| compound | symmetry | system | method | remark | result |
|---|---|---|---|---|---|
| Zr5Zn | P4/mmm | - | r²SCAN | - | formation enthalpy -0.1 eV/atom |
| ZnLaSi | I4_1md | - | r2SCAN+D3(BJ) | - | density of electronic states g(E) within roughly 0.4 eV on either side of the Fermi level 0.588 states/eV per atom |
| RhTiAs | Pnma | - | HSE | doubtful: the average over energy may be far from the value at the Fermi level itself, and can even change the other way | density of electronic states g(E) within roughly 0.4 eV on either side of the Fermi level 0.225 states/eV per atom |
| Cu3AsSe4 | P-43m | - | LDA | - | density of electronic states g(E) within roughly 0.4 eV on either side of the Fermi level 0.461 states/eV per atom |
| rock-salt BiU | - | - | r²SCAN | doubtful | longitudinal sound velocity vl (polycrystalline) 2.879 km/s; speed of sound (shear waves, polycrystal) 1.612 km/s; elastic-constant Debye temperature TD 164.0 K |
| Ta3HfC2 | P6_3/mmc | neutral missing Hf atom (VHf), 48-atom cell, from the pure elements | HSE | doubtful: it includes the strain energy of another functional's geometry | energy of formation 3.3 eV |
| PdCuSn2 | P-3m1 | (11-20) surface, 6.1 Å film | MACE-MPA-0 (machine-learned potential) | - | γ_surf 0.8 J m⁻² |
| Au4Mg4Ba3 | Immm | neutral missing Ba atom (VBa) (14-fold site), 33-atom cell, from the pure elements | PET-MAD-S 1.6 (machine-learned potential) | - | energy of formation 2.9 eV |